Relaxed structures from a DFT study of these cases:
- C in place of one Al atom in the top plane of the Al-terminated NiAl(100) surface
- C in place of one Al atom 2.9 Å below the Al-terminated NiAl(100) surface
- C in place of one Al atom 5.7 Å below the Al-terminated NiAl(100) surface

They can include metastable forms, forms that only their symmetry keeps from distorting, and reference structures, such as a clean host or a free molecule. Many lattices were held, and may come from another functional. Learned potentials proposed many of the starting structures, and made any amorphous part.

A slab (39 Al, 1 C and 32 Ni atoms), relaxed in rev-vdW-DF2 with the first 24 atoms held:
72
Lattice="8.1419 0 0 0 8.1419 0 0 0 25" pbc="T T F"
Al 2.035 0 5.5
Al 6.106 0 5.5
Al 0 2.035 5.5
Al 4.071 2.035 5.5
Al 2.035 4.071 5.5
Al 6.106 4.071 5.5
Al 0 6.106 5.5
Al 4.071 6.106 5.5
Ni 0 0 6.939
Ni 4.071 0 6.939
Ni 2.035 2.035 6.939
Ni 6.106 2.035 6.939
Ni 0 4.071 6.939
Ni 4.071 4.071 6.939
Ni 2.035 6.106 6.939
Ni 6.106 6.106 6.939
Al 2.035 0 8.379
Al 6.106 0 8.379
Al 0 2.035 8.379
Al 4.071 2.035 8.379
Al 2.035 4.071 8.379
Al 6.106 4.071 8.379
Al 0 6.106 8.379
Al 4.071 6.106 8.379
Ni 0 0.001 9.849
Ni 2.027 2.031 9.836
Ni 6.115 2.031 9.836
Ni 0 4.076 9.832
Ni 4.071 4.07 9.848
Ni 2.028 6.11 9.838
Ni 6.114 6.11 9.838
Ni 4.071 8.139 9.828
Al 0 2.039 11.277
Al 4.071 2.032 11.25
Al 2.027 4.07 11.263
Al 6.115 4.07 11.263
Al 0 6.118 11.284
Al 4.071 6.104 11.255
Al 2.023 8.14 11.27
Al 6.119 8.14 11.27
Ni 4.071 8.138 12.636
Ni 2.045 2.026 12.695
Ni 6.097 2.026 12.695
Ni 0 4.094 12.688
Ni 4.071 4.06 12.653
Ni 2.039 6.11 12.698
Ni 6.103 6.11 12.698
Ni 0 0.009 12.77
Al 4.072 1.989 14.135
Al 0 2.096 14.147
Al 2.025 4.065 14.12
Al 6.117 4.065 14.12
Al 4.071 6.134 14.129
Al 0 6.102 14.225
Al 2.094 8.134 14.165
Al 6.049 8.134 14.164
Ni 0.001 0.081 15.434
Ni 4.071 4.053 15.486
Ni 2.081 2.035 15.591
Ni 6.062 2.034 15.592
Ni 0 4.097 15.648
Ni 2.115 6.075 15.565
Ni 6.027 6.074 15.566
Ni 4.072 8.113 15.915
Al 4.071 2.099 16.993
Al 2.047 4.093 16.954
Al 6.094 4.092 16.955
Al 4.071 5.995 17.03
Al 0.001 2.168 17.068
Al 1.848 7.999 17.067
Al 6.297 7.997 17.067
C 0.001 0.281 17.555

A slab (39 Al, 1 C and 32 Ni atoms), relaxed in rev-vdW-DF2 with the first 24 atoms held:
72
Lattice="8.1419 0 0 0 8.1419 0 0 0 25" pbc="T T F"
Al 2.035 0 5.5
Al 6.106 0 5.5
Al 0 2.035 5.5
Al 4.071 2.035 5.5
Al 2.035 4.071 5.5
Al 6.106 4.071 5.5
Al 0 6.106 5.5
Al 4.071 6.106 5.5
Ni 0 0 6.939
Ni 4.071 0 6.939
Ni 2.035 2.035 6.939
Ni 6.106 2.035 6.939
Ni 0 4.071 6.939
Ni 4.071 4.071 6.939
Ni 2.035 6.106 6.939
Ni 6.106 6.106 6.939
Al 2.035 0 8.379
Al 6.106 0 8.379
Al 0 2.035 8.379
Al 4.071 2.035 8.379
Al 2.035 4.071 8.379
Al 6.106 4.071 8.379
Al 0 6.106 8.379
Al 4.071 6.106 8.379
Ni 0.015 0.003 9.806
Ni 2.033 2.02 9.807
Ni 6.092 1.993 9.844
Ni 4.06 4.048 9.832
Ni 0.042 4.086 9.844
Ni 6.129 6.118 9.832
Ni 4.033 0.004 9.87
Ni 2.031 6.145 9.87
Al 0.005 2.03 11.199
Al 6.124 4.053 11.182
Al 4.084 6.093 11.245
Al 4.001 2.002 11.294
Al 2.066 4.047 11.276
Al 0.032 6.177 11.292
Al 6.129 8.112 11.277
Al 1.971 0.063 11.375
Ni 6.104 2.022 12.593
Ni 4.159 4.038 12.621
Ni 0.015 4.073 12.593
Ni 6.138 6.02 12.621
Ni 2.097 6.106 12.679
Ni 4.07 8.079 12.679
Ni 8.065 0.316 13.013
Ni 1.719 2.109 13.012
C 7.915 2.265 13.479
Al 4.184 2.004 14.127
Al 6.095 4.084 14.12
Al 0.028 5.996 14.123
Al 2.323 4.108 14.158
Al 4.102 6.073 14.171
Al 6.066 7.855 14.161
Al 2.045 8.129 14.228
Ni 6.675 1.794 14.981
Ni 0.243 3.509 14.984
Ni 4.148 0.007 15.613
Ni 2.02 6.022 15.606
Ni 2.429 2.012 15.776
Ni 4.171 4.144 15.843
Ni 6.025 6.005 15.847
Ni 0.018 7.746 15.778
Al 0.219 1.816 16.706
Al 6.433 3.737 16.757
Al 6.186 0.062 16.962
Al 4.439 2.019 17.003
Al 1.976 3.987 16.964
Al 0.011 5.729 16.995
Al 2.11 8.059 16.999
Al 3.999 6.167 17.116

A slab (39 Al, 1 C and 32 Ni atoms), relaxed in rev-vdW-DF2 with the first 24 atoms held:
72
Lattice="8.1419 0 0 0 8.1419 0 0 0 25" pbc="T T F"
Al 2.035 0 5.5
Al 6.106 0 5.5
Al 0 2.035 5.5
Al 4.071 2.035 5.5
Al 2.035 4.071 5.5
Al 6.106 4.071 5.5
Al 0 6.106 5.5
Al 4.071 6.106 5.5
Ni 0 0 6.939
Ni 4.071 0 6.939
Ni 2.035 2.035 6.939
Ni 6.106 2.035 6.939
Ni 0 4.071 6.939
Ni 4.071 4.071 6.939
Ni 2.035 6.106 6.939
Ni 6.106 6.106 6.939
Al 2.035 0 8.379
Al 6.106 0 8.379
Al 0 2.035 8.379
Al 4.071 2.035 8.379
Al 2.035 4.071 8.379
Al 6.106 4.071 8.379
Al 0 6.106 8.379
Al 4.071 6.106 8.379
Ni 2.052 2.038 9.824
Ni 0.002 4.088 9.825
Ni 4.064 4.055 9.836
Ni 2.019 6.1 9.836
Ni 6.099 6.101 9.835
Ni 4.066 8.135 9.834
Ni 0 0.017 9.851
Ni 6.123 2.035 9.851
Al 6.107 0 11.246
Al 4.041 6.077 11.249
Al 4.093 2.026 11.266
Al 0.041 2.077 11.261
Al 2.028 4.065 11.278
Al 6.103 4.064 11.255
Al 8.132 6.128 11.266
Al 2.029 8.138 11.254
Ni 6.057 6.092 12.628
Ni 4.056 8.094 12.629
Ni 0.035 0.095 12.73
Ni 2.098 2.03 12.664
Ni 6.201 2.068 12.731
Ni 4.054 4.05 12.694
Ni 8.137 4.132 12.666
Ni 2.015 6.09 12.694
C 7.46 1.352 13.94
Al 2.143 0.034 14.143
Al 4.11 1.999 14.119
Al 6.136 4.178 14.141
Al 8.105 6.145 14.117
Al 5.948 7.985 14.129
Al 1.944 3.978 14.198
Al 4.007 6.043 14.157
Ni 0.043 0.237 15.291
Ni 6.349 2.082 15.289
Ni 4.134 3.98 15.585
Ni 1.944 6.168 15.581
Ni 2.382 1.982 15.81
Ni 8.088 4.411 15.801
Ni 5.998 6.125 15.762
Ni 4.09 8.034 15.764
Al 0.172 2.205 16.643
Al 2.067 4.103 16.939
Al 1.982 0.006 17.027
Al 6.224 0.116 16.953
Al 4.375 2.001 17.049
Al 6.117 4.02 17.028
Al 3.966 6.001 17.036
Al 8.108 6.402 17.045

A slab (39 Al, 1 C and 32 Ni atoms), relaxed in rev-vdW-DF2 with the first 24 atoms held:
72
Lattice="8.1419 0 0 0 8.1419 0 0 0 25" pbc="T T F"
Al 2.035 0 5.5
Al 6.106 0 5.5
Al 0 2.035 5.5
Al 4.071 2.035 5.5
Al 2.035 4.071 5.5
Al 6.106 4.071 5.5
Al 0 6.106 5.5
Al 4.071 6.106 5.5
Ni 0 0 6.939
Ni 4.071 0 6.939
Ni 2.035 2.035 6.939
Ni 6.106 2.035 6.939
Ni 0 4.071 6.939
Ni 4.071 4.071 6.939
Ni 2.035 6.106 6.939
Ni 6.106 6.106 6.939
Al 2.035 0 8.379
Al 6.106 0 8.379
Al 0 2.035 8.379
Al 4.071 2.035 8.379
Al 2.035 4.071 8.379
Al 6.106 4.071 8.379
Al 0 6.106 8.379
Al 4.071 6.106 8.379
Ni 4.072 0.003 9.842
Ni 2.025 2.039 9.835
Ni 6.104 2.017 9.826
Ni 4.08 4.086 9.836
Ni 2.043 6.127 9.834
Ni 6.109 6.115 9.842
Ni 8.129 8.125 9.831
Ni 0.004 4.06 9.86
Al 4.067 2.047 11.245
Al 2.057 4.103 11.226
Al 6.113 4.076 11.242
Al 2.02 0.014 11.254
Al 8.122 1.981 11.282
Al 0.006 6.094 11.28
Al 4.08 6.126 11.273
Al 6.097 8.125 11.289
Ni 2.03 2.041 12.622
Ni 6.067 2.039 12.638
Ni 8.138 3.977 12.61
Ni 4.045 0.048 12.702
Ni 4.144 4.083 12.677
Ni 6.116 6.086 12.734
Ni 2.051 6.214 12.701
Ni 8.126 8.085 12.708
Al 2.115 4.102 13.949
Al 4.058 2.057 14.123
Al 4.093 6.172 14.107
Al 6.148 0.108 14.187
Al 1.935 0.194 14.212
Al 6.146 3.956 14.233
Al 0.004 5.978 14.164
Ni 8.055 2.006 14.305
C 0.225 3.875 14.581
Ni 2.14 6.247 15.546
Ni 4.052 0.025 15.584
Ni 3.9 4.164 15.574
Ni 6 6.081 15.607
Ni 8.116 7.883 15.631
Ni 5.73 2.085 15.983
Ni 7.47 3.907 16.303
Al 1.661 4.031 16.527
Al 8.138 1.771 16.827
Al 3.512 2.058 16.839
Al 8.082 6.031 17.027
Al 6.023 8.08 17.001
Al 3.955 6.193 17.129
Al 1.977 8.082 17.075
Al 5.485 4.114 17.433

A slab (39 Al, 1 C and 32 Ni atoms), relaxed in rev-vdW-DF2 with the first 24 atoms held:
72
Lattice="8.1419 0 0 0 8.1419 0 0 0 25" pbc="T T F"
Al 2.035 0 5.5
Al 6.106 0 5.5
Al 0 2.035 5.5
Al 4.071 2.035 5.5
Al 2.035 4.071 5.5
Al 6.106 4.071 5.5
Al 0 6.106 5.5
Al 4.071 6.106 5.5
Ni 0 0 6.939
Ni 4.071 0 6.939
Ni 2.035 2.035 6.939
Ni 6.106 2.035 6.939
Ni 0 4.071 6.939
Ni 4.071 4.071 6.939
Ni 2.035 6.106 6.939
Ni 6.106 6.106 6.939
Al 2.035 0 8.379
Al 6.106 0 8.379
Al 0 2.035 8.379
Al 4.071 2.035 8.379
Al 2.035 4.071 8.379
Al 6.106 4.071 8.379
Al 0 6.106 8.379
Al 4.071 6.106 8.379
Ni 8.103 0 9.816
Ni 4.063 4.071 9.828
Ni 4.179 0 9.949
Ni 2.027 2.016 9.864
Ni 8.123 4.071 9.858
Ni 2.027 6.125 9.864
Ni 6.123 1.905 9.98
Ni 6.123 6.237 9.98
C 6.093 0.001 10.396
Al 1.987 0 11.312
Al 0.036 2.044 11.336
Al 4.053 2.051 11.296
Al 2.031 4.071 11.266
Al 6.105 4.071 11.262
Al 0.036 6.098 11.336
Al 4.053 6.091 11.296
Ni 6.957 0 11.993
Ni 4.083 0 12.702
Ni 2.071 2.063 12.728
Ni 4.073 4.071 12.715
Ni 8.137 4.071 12.734
Ni 2.071 6.079 12.728
Ni 6.027 2.136 12.765
Ni 6.027 6.006 12.766
Al 2.014 0 14.121
Al 8.103 1.945 14.106
Al 8.103 6.197 14.106
Al 6.065 0 14.213
Al 4.061 2.04 14.197
Al 2.036 4.071 14.173
Al 6.083 4.071 14.207
Al 4.06 6.102 14.197
Ni 1.986 2.01 15.585
Ni 8.14 4.071 15.566
Ni 1.985 6.132 15.586
Ni 4.045 0 15.66
Ni 6.103 2.03 15.684
Ni 4.046 4.071 15.736
Ni 6.102 6.112 15.684
Ni 8.135 0 15.751
Al 2.041 0 17.027
Al 6.072 0.001 17.036
Al 4.019 2.031 17.028
Al -0.001 2.083 17.009
Al 1.994 4.071 17.02
Al 6.114 4.071 17.03
Al 4.019 6.112 17.028
Al 8.14 6.059 17.009

A slab (39 Al, 1 C and 32 Ni atoms), relaxed in rev-vdW-DF2 with the first 24 atoms held:
72
Lattice="8.1419 0 0 0 8.1419 0 0 0 25" pbc="T T F"
Al 2.035 0 5.5
Al 6.106 0 5.5
Al 0 2.035 5.5
Al 4.071 2.035 5.5
Al 2.035 4.071 5.5
Al 6.106 4.071 5.5
Al 0 6.106 5.5
Al 4.071 6.106 5.5
Ni 0 0 6.939
Ni 4.071 0 6.939
Ni 2.035 2.035 6.939
Ni 6.106 2.035 6.939
Ni 0 4.071 6.939
Ni 4.071 4.071 6.939
Ni 2.035 6.106 6.939
Ni 6.106 6.106 6.939
Al 2.035 0 8.379
Al 6.106 0 8.379
Al 0 2.035 8.379
Al 4.071 2.035 8.379
Al 2.035 4.071 8.379
Al 6.106 4.071 8.379
Al 0 6.106 8.379
Al 4.071 6.106 8.379
Ni 0.016 0.004 9.816
Ni 2.037 2.016 9.833
Ni 6.111 2.052 9.816
Ni 4.052 4.045 9.81
Ni 8.123 4.071 9.833
Ni 2.009 6.087 9.81
Ni 4.202 0.001 9.931
Ni 6.107 6.238 9.931
Al 4.089 2.066 11.247
Al 1.988 4.023 11.249
Al 6.09 4.08 11.246
Al 0.029 6.123 11.247
C 5.402 7.438 11.218
Al 2.044 8.124 11.246
Al 8.106 1.998 11.25
Al 3.924 5.961 11.257
Ni 4.253 0.009 12.546
Ni 6.115 6.289 12.546
Ni 0.051 0.008 12.69
Ni 2.046 2.003 12.663
Ni 6.117 2.087 12.69
Ni 4.032 4.036 12.698
Ni 8.111 4.08 12.663
Ni 2 6.066 12.698
Al 6.156 0.05 14.131
Al 0.01 2.043 14.112
Al 4.087 2.006 14.115
Al 2.005 4.039 14.118
Al 6.088 4.131 14.093
Al 4.083 6.119 14.11
Al 8.112 6.121 14.115
Al 2.095 8.122 14.093
Ni 0.057 0.011 15.601
Ni 2.054 1.994 15.589
Ni 6.12 2.094 15.6
Ni 4.046 4.062 15.574
Ni 8.102 4.086 15.589
Ni 2.025 6.08 15.573
Ni 6.097 6.162 15.638
Ni 4.126 8.134 15.637
Al 6.164 0.059 16.98
Al 4.08 2.044 16.969
Al 0.019 2.052 16.973
Al 2.01 4.046 16.958
Al 6.082 4.109 16.962
Al 0.007 6.113 16.969
Al 4.048 6.085 16.963
Al 2.074 8.116 16.962

A slab (39 Al, 1 C and 32 Ni atoms), relaxed in rev-vdW-DF2 with the first 24 atoms held:
72
Lattice="8.1419 0 0 0 8.1419 0 0 0 25" pbc="T T F"
Al 2.035 0 5.5
Al 6.106 0 5.5
Al 0 2.035 5.5
Al 4.071 2.035 5.5
Al 2.035 4.071 5.5
Al 6.106 4.071 5.5
Al 0 6.106 5.5
Al 4.071 6.106 5.5
Ni 0 0 6.939
Ni 4.071 0 6.939
Ni 2.035 2.035 6.939
Ni 6.106 2.035 6.939
Ni 0 4.071 6.939
Ni 4.071 4.071 6.939
Ni 2.035 6.106 6.939
Ni 6.106 6.106 6.939
Al 2.035 0 8.379
Al 6.106 0 8.379
Al 0 2.035 8.379
Al 4.071 2.035 8.379
Al 2.035 4.071 8.379
Al 6.106 4.071 8.379
Al 0 6.106 8.379
Al 4.071 6.106 8.379
Ni 6.126 6.053 9.735
Ni 1.994 2.064 9.796
Ni 4.073 4.13 9.834
Ni 2.066 6.125 9.841
Ni 4.2 0.009 9.936
Ni 6.093 1.984 9.916
Ni 8.109 4.056 9.856
Ni 8.111 8.119 9.853
Al 2.038 0.015 11.224
Al 3.915 2.22 11.24
C 5.35 0.814 11.259
Al 0.018 2 11.255
Al 1.992 4.117 11.251
Al 6.099 4.166 11.318
Al 0.018 6.094 11.267
Al 4.127 6.104 11.295
Ni 6.199 7.447 11.734
Ni 4.07 0.121 12.64
Ni 6.113 1.961 12.606
Ni 0.153 0.025 12.743
Ni 2.021 2.057 12.699
Ni 8.14 4.013 12.686
Ni 4.006 4.114 12.717
Ni 2.068 6.134 12.682
Al 6.085 4.093 14.083
Al 8.104 6.096 14.07
Al 4.135 6.164 14.088
Al 6.166 8.091 14.121
Al 2.097 0.034 14.159
Al 0.008 2.024 14.15
Al 4.052 2.085 14.157
Al 2.005 4.096 14.15
Ni 6.102 2.016 15.55
Ni 4.159 0.035 15.596
Ni 4.063 4.148 15.586
Ni 8.076 4.076 15.569
Ni 2.049 6.14 15.577
Ni 0.052 8.105 15.611
Ni 2.022 2.083 15.705
Ni 6.12 6.086 15.684
Al 2.094 0.019 16.978
Al 6.165 0.016 16.973
Al 8.115 2.04 16.98
Al 4.088 2.087 16.976
Al 6.084 4.023 16.977
Al 2.01 4.124 16.985
Al 0.042 6.086 16.972
Al 4.055 6.153 16.971
